First-principles data

* MgCdSe2 (R3m), holes: HSE06 + spin-orbit coupling thermopower at 300 K for a doping level of 1e+18 cm⁻³ 467 uV/K, thermopower at 300 K for a doping level of 1e+19 cm⁻³ 277 uV/K, thermopower at 300 K for a doping level of 1e+20 cm⁻³ 132 uV/K, thermopower at 300 K for a doping level of 1e+21 cm⁻³ 44 uV/K
* Sr2WN3 (P-1): DFT-HSE06 optical permittivity ε_opt 5.42, refractive index (RI) 2.33, n_max − n_min 0.255, reflectivity below the band gap 0.159, electronic polarizability αe 14.7 Å³ per formula unit
* In2ZnTe3S (P1): r²SCAN and r²SCAN+rVV10 n for E ∥ (θ = 51° from z, φ = −135° from x) 2.743, n for E ∥ (θ = 49° from z, φ = 0° from x) 2.881, n for E ∥ (θ = 66° from z, φ = 113° from x) 2.900
* Cd2SrAs2 (P-3m1): r²SCAN + spin-orbit coupling (remark: The undoped crystal's own electrons and holes change the coefficient by 10 μV/K or more up to 10¹⁸ per cm³ at 900 K, and the second set's often at heavier doping and lower temperature too. Those values hang on the gap, and on giving electrons and holes the same relaxation time. r2SCAN usually makes a gap too narrow. HSE06 gives these bands a gap of 0.84 eV) undoped Seebeck coefficient at 600 K in the density-of-states scattering model -521 uV/K, undoped Seebeck coefficient at 900 K in the density-of-states scattering model -357 uV/K
* NaPO3NH3 (P6_3), n-type carriers: r²SCAN + spin-orbit coupling thermopower at 600 K for a doping level of 1e+18 cm⁻³ -496 uV/K, thermopower at 600 K for a doping level of 1e+19 cm⁻³ -300 uV/K, thermopower at 600 K for a doping level of 1e+20 cm⁻³ -126 uV/K
* Sn2B2O5 (P1): DFT-r2SCAN (remark: without LO-TO splitting) ω_max(Γ) 1345 cm⁻¹
* AlSnO4B (Pnma): DFT-r2SCAN Fröhlich coupling constant α for holes 2.78, E_bind of the hole polaron 186 meV, polaron-renormalised hole mass 2.2 mₑ, average ħω_LO 65 meV
* Hf2C (Fd-3m): DFT-r2SCAN median phonon energy weighted by contribution to the resistivity at 77 K 16 meV
* K2MgSn2S6 (C2/m): r²SCAN+rVV10 single-axis rms displacement u_rms (K, 298 K) 0.139 angstrom, single-axis rms displacement u_rms (Mg, 298 K) 0.110 angstrom, single-axis rms displacement u_rms (Sn, 298 K) 0.094 angstrom, single-axis rms displacement u_rms (S, 298 K) 0.099 angstrom
* AgYTeS (R-3m): r²SCAN+rVV10 single-axis rms displacement u_rms (Ag, 298 K) 0.147 angstrom, single-axis rms displacement u_rms (Y, 298 K) 0.100 angstrom, single-axis rms displacement u_rms (Te, 298 K) 0.107 angstrom, single-axis rms displacement u_rms (S, 298 K) 0.098 angstrom
* AlAgP2S6 (C2), absolute temperature 300 K: r²SCAN+rVV10 a-axis lattice thermal conductivity 1.7 W/m·K, lattice thermal conductivity κl in the b direction 1.5 W/m·K, phonon thermal conductivity parallel to c 0.66 W/m·K
* Ag4P2S7 (C2/c), n-type carriers: HSE06 + spin-orbit coupling thermopower at 900 K for a doping level of 1e+18 cm⁻³ -657 uV/K, thermopower at 900 K for a doping level of 1e+19 cm⁻³ -460 uV/K, thermopower at 900 K for a doping level of 1e+20 cm⁻³ -266 uV/K, thermopower at 900 K for a doping level of 1e+21 cm⁻³ -99 uV/K